The reaction HfCl4 → HfCl3* + Cl* at a full inhibitor layer of ethanethiol (bound by EtSH → C2H5S* + ½ H2; 6.3 per nm²) on bare Ru(0001) surface (1.57 nm² surface unit cell) was studied in r²SCAN+rVV10 (remark: not checked against measurements; the inhibitors move aside, over an unknown barrier), where its energy change of reaction from isolated reactants to adsorbed products equals 0.98 eV. a free-standing (110) film of 8 cation layers cut from monoclinic (P21/c) HfO2 (with 2 H2O taken up on each face per 38 Å² cell) was studied in one-shot HSE06 on r²SCAN+rVV10 orbitals and geometries (remark: not checked against measurements; sensitive to the arrangement of H; the k-mesh can miss a band edge), where its average ionization potential of the two surfaces equals 6.51 eV, its depth of the conduction band minimum below the vacuum level, averaged over both faces equals 0.74 eV and its computed VBM–CBM gap (counting any surface states) equals 5.76 eV. Within ωB97M-V//ωB97X-D3(BJ), the gas-phase dissociation Te(tBu)⁺ → Te⁺ + tBu (remark: not checked against measurements) is found to have an energy of dissociation at 0 K of 3.00 eV. Within ωB97M-V/SMD//B3LYP-D4, the aqueous oxidation of the Ge-Si bond of GeH(SiH3)2-SiH3 (a cluster model of SiGe) by peracetic acid (3 further explicit waters, etchant at 1 mol/L, one-step oxidation) (remark: this method missed its lab check; ωB97M-V's barriers for Ge and SiGe are far above those from measured etch rates) is found to have a maximum Gibbs energy rise from the reactants or any minimum to a later transition state at 25 °C of 112.0 kJ mol⁻¹, a log₁₀(k_TST/s⁻¹) per bond (25 °C, [etchant] = 1 M) of -6.8 and a log_10 of the second-order transition-state theory rate constant per bond in M⁻¹ s⁻¹ (25 °C, dilute limit) of -6.8. H diffusing interstitially in titanium [P6_3/mmc] (slowest diffusion direction, almost isotropic, tunneling neglected) was studied in PBEsol + harmonic transition-state theory on rescaled r²SCAN geometries and vibrations (remark: the same calculation in r2SCAN missed its lab check on activation energies), where its base-10 logarithm of the diffusivity D (m²/s) at 100 °C equals -13.9, its base-10 logarithm of the diffusivity D (m²/s) at 400 °C equals -10.4, its base-10 logarithm of the diffusivity D (m²/s) at 800 °C equals -8.8, its diffusion Ea (local Arrhenius slope, 400 °C) equals 0.58 eV and its log10 D0 (D0 in m²/s, T = 400 °C) equals -6.1. Within HSE06 (relaxed in HSE06), F on O's site in amorphous In-Zn oxide (In:Zn = 2:1) (at an O site originally bonded to Zn at 1.87 Å, In at 2.04 Å, Zn at 2.05 Å, Fermi level at the conduction band minimum, against ½F2 and ½O2) (remark: a learned potential made the glass; not checked against measurements; one site in one model) is found to have an energy required to form the defect in charge state +1 of -1.53 eV. Be-doped monoclinic ZrO2 (P21/c) with Be on 6.25% of cation sites and charge-compensating vacancies on 3.12% of O sites (σ = 0, single SQS configuration, Zr30Be2O62) was studied in LDA (remark: not checked against measurements), where its ε∞ (mean) equals 5.08. The band of the rock of NH2 bonded to Si (mixed with the rock of CH3 bonded to Si; one mode per cell) at the reacting site after the step N-H* + SiMe3Cl → N-SiMe3* + HCl on β-Si3N4(0001) with surface densities of 6.0 nm⁻² for NH2 and 6.0 nm⁻² for NH (1.5 nm² supercell) was studied in r²SCAN+rVV10 (remark: such values missed their lab check in r2SCAN+rVV10; the product may have lower forms), where its harmonic frequency equals 844 1/cm.